Calculated properties

silicon grown at 750 °C under a hydrogen partial pressure of 10^0 bar with indium and tin concentrations of 10^18.7 and 10^20 cm⁻³ respectively by VASP (PBEsol with hybrid band edges) (remark: in holes, at the solubility limit) -> log10 of the doping limit in cm⁻³ 15.24
MoS2, doped with 10^20.7 cm⁻³ Nb, grown at 1100 °C with anion share 0.7 by VASP (PBEsol with hybrid band edges) (remark: in holes, at the solubility limit) -> log10 of the doping limit in cm⁻³ 19.98
diamond (C) synthesized at 1500 °C with boron doping at a level of 10^20.4 cm⁻³ by VASP (PBEsol) (remark: in holes, at the solubility limit) -> log10 of the doping limit in cm⁻³ 19.70
Ga- and Sn-doped GeSi (35% Si, [Ga] = 10^20.12 cm⁻³, [Sn] = 10^20 cm⁻³) grown at 750 °C by HSE (25% exact exchange in Si, 33% in Ge) defect energies in mass action (remark: in holes, at the solubility limit) -> log10 of the doping limit in cm⁻³ 20.27
10^19.3 cm⁻³ Si in AlGaN with 33% Al, grown at 1200 °C and Δμ(N) = −1 eV by our DFT code (r2SCAN, Freysoldt) (remark: the most electrons that any dose of the donor gives) -> log10 of the doping limit in cm⁻³ 20.01
ZnTe:P (N_P = 10^17 cm⁻³, T_growth = 700 °C, anion share = 0.5) by HSE (33% exact exchange) defect energies in mass action (remark: in holes, at the solubility limit) -> log10 of the doping limit in cm⁻³ 18.40
SnSe, doped with 10^19.3 cm⁻³ Ag, grown at 300 °C with anion share 1 by VASP (PBEsol with hybrid band edges) (remark: in holes, at the solubility limit) -> log10 of the doping limit in cm⁻³ 18.20
silicon-doped GaSb with a dopant concentration of 10^19.35 cm⁻³, annealed at 450 °C after growth at 625 °C, an anion share of 0.5 and a hydrogen partial pressure of 10^−2 bar by VASP (PBEsol) (remark: in holes, at the solubility limit) -> log10 of the doping limit in cm⁻³ 20.17